{"compound": "lithium tantalate (LiTaO3)", "space_group": "R3c, No. 161", "system": "LiNbO3-type structure, in compression along [0001], other stresses relaxed", "method": "r2SCAN", "remark": "past the first instability in r2SCAN", "relative volume change at 14% compressive strain [%]": -5.9, "relative volume change at 16% compressive strain [%]": -7.0, "relative volume change at 18% compressive strain [%]": -8.2, "relative volume change at 20% compressive strain [%]": -9.7, "relative volume change at 22% compressive strain [%]": -11.8, "relative volume change at 24% compressive strain [%]": -14.4}
{"compound": "hafnium oxide (HfO2)", "space_group": "P21/c, No. 14", "system": "baddeleyite structure, axes a < b < c, β = 100°, in uniaxial strain normal to (001), lateral lattice held", "method": "r2SCAN", "volumetric strain at a tensile strain of 9% [%]": 9.0}
{"compound": "silicon (Si)", "space_group": "Fd-3m, No. 227", "system": "ordered alloy formed by replacing 1 out of every 8 Si atoms with B, neutral Si7B cell of symmetry P-43m, in shear on (111) along [11-2], other stresses relaxed", "method": "r2SCAN", "relative volume change at 1.4% shear strain [%]": 0.0, "relative volume change at 3.5% shear strain [%]": 0.0, "relative volume change at 7% shear strain [%]": -0.2, "relative volume change at 10.5% shear strain [%]": -0.4, "relative volume change at 14% shear strain [%]": -0.6, "relative volume change at 17.5% shear strain [%]": -0.9}
{"compound": "platinum (Pt)", "space_group": "Fm-3m, No. 225", "system": "in shear on (001) along [110], other stresses relaxed", "method": "r2SCAN", "remark": "a lower, probably false magnetic state was set aside", "relative volume change at 1.4% shear strain [%]": 0.0, "relative volume change at 3.5% shear strain [%]": 0.1}
{"compound": "nickel monoaluminide (NiAl)", "space_group": "Pm-3m, No. 221", "system": "in tension along [100], other stresses relaxed", "method": "r2SCAN", "volumetric strain at a tensile strain of 15% [%]": 2.6, "volumetric strain at a tensile strain of 17.5% [%]": 3.1, "volumetric strain at a tensile strain of 20% [%]": 3.6, "volumetric strain at a tensile strain of 22.5% [%]": 4.0, "volumetric strain at a tensile strain of 25% [%]": 4.6, "volumetric strain at a tensile strain of 27.5% [%]": 5.4}
{"compound": "TaN", "space_group": "P-6m2", "system": "WC-type structure, in shear on (10-11) along [-12-10], other stresses relaxed", "method": "r2SCAN", "relative volume change at 1.4% shear strain [%]": 0.0, "relative volume change at 3.5% shear strain [%]": 0.1, "relative volume change at 7% shear strain [%]": 0.3, "relative volume change at 10.5% shear strain [%]": 0.7, "relative volume change at 14% shear strain [%]": 1.3, "relative volume change at 17.5% shear strain [%]": 2.2}
{"compound": "Ta", "space_group": "Im-3m", "system": "in uniaxial strain normal to (100), lateral lattice held", "method": "r2SCAN", "volumetric strain at a tensile strain of 1.2% [%]": 1.2, "volumetric strain at a tensile strain of 3% [%]": 3.0, "volumetric strain at a tensile strain of 6% [%]": 6.0, "volumetric strain at a tensile strain of 9% [%]": 9.0, "volumetric strain at a tensile strain of 12% [%]": 12.0, "volumetric strain at a tensile strain of 15% [%]": 15.0}
{"compound": "lithium niobate (LiNbO3)", "space_group": "R3c, No. 161", "system": "LiNbO3-type structure, in tension along [2-1-10], other stresses relaxed", "method": "r2SCAN", "volumetric strain at a tensile strain of 1% [%]": 0.6, "volumetric strain at a tensile strain of 2.5% [%]": 1.5, "volumetric strain at a tensile strain of 5% [%]": 3.2, "volumetric strain at a tensile strain of 6.2% [%]": 4.1, "volumetric strain at a tensile strain of 7.5% [%]": 5.0, "volumetric strain at a tensile strain of 8.1% [%]": 5.7}
{"compound": "aluminum nitride (AlN)", "space_group": "P63mc, No. 186", "system": "ordered alloy formed by replacing 1 out of every 8 Al atoms with Sn, wurtzite structure, neutral Al7SnN8 cell of symmetry P3m1, in tension along [0001], other stresses relaxed", "method": "r2SCAN", "remark": "run without spin, though a magnetic state lies lower at the highest stress", "volumetric strain at a tensile strain of 11.9% [%]": 8.4, "volumetric strain at a tensile strain of 12.5% [%]": 9.0}
{"compound": "GaN", "space_group": "P63mc", "system": "wurtzite structure, under a constant hydrostatic tension of 2 GPa, in shear on (0001) along [1-100], other stresses relaxed, stress and strain counted from the hydrostatic state", "method": "r2SCAN", "relative volume change at 21% shear strain [%]": -0.9, "relative volume change at 24.5% shear strain [%]": -1.3, "relative volume change at 28% shear strain [%]": -1.8, "relative volume change at 31.5% shear strain [%]": -2.3, "relative volume change at 33.4% shear strain [%]": -2.6, "relative volume change at 35% shear strain [%]": -2.8}
{"compound": "boron nitride (BN)", "space_group": "F-43m, No. 216", "system": "in shear on (111) along [11-2], other stresses relaxed", "method": "r2SCAN", "relative volume change at 21% shear strain [%]": 0.5, "relative volume change at 24.5% shear strain [%]": 0.7, "relative volume change at 28% shear strain [%]": 0.9, "relative volume change at 30.6% shear strain [%]": 1.0, "relative volume change at 31.5% shear strain [%]": 1.2, "relative volume change at 32.4% shear strain [%]": 1.6}
{"compound": "Mo", "space_group": "Im-3m", "system": "in shear on (123) along [-1-11], other stresses relaxed", "method": "r2SCAN", "relative volume change at 1.4% shear strain [%]": 0.0, "relative volume change at 3.5% shear strain [%]": 0.1, "relative volume change at 7% shear strain [%]": 0.2, "relative volume change at 10.5% shear strain [%]": 0.5, "relative volume change at 14% shear strain [%]": 0.8, "relative volume change at 17.5% shear strain [%]": 1.1}